Simulation summary

Crystal, Symmetry, System, Theory, Remark, Site spin magnetisation (Voronoi-cell integration) [electrons]
monoclinic hafnium dioxide, P21/c, "complex of fluorine in an interstitial position and a sulfur-for-oxygen substitution (F_i–S_O), charge 0, spin 1/2, on the O site with 3 Hf at a mean 2.08 Å, about C1 symmetry, nucleus: Hf with 7 O at 2.10 to 2.25 Å and 1 S at 2.55 Å, 2.55 Å from the atom with the most spin", PBEsol on HSE06 geometries, this charge is never the stable one, 0.000
4H-carborundum, -, "complex of a phosphorus-for-carbon substitution and a magnesium-for-silicon substitution (P_C–Mg_Si), 4H polytype, charge 0, spin 1/2, on the quasi-cubic site of C and the quasi-cubic site of Si, about Cs symmetry, nucleus: P with 3 Si at 2.13 to 2.15 Å and 1 Mg at 2.34 Å, part of the defect, 3.22 Å from the atom with the most spin", PBEsol on HSE06 geometries, -, 0.024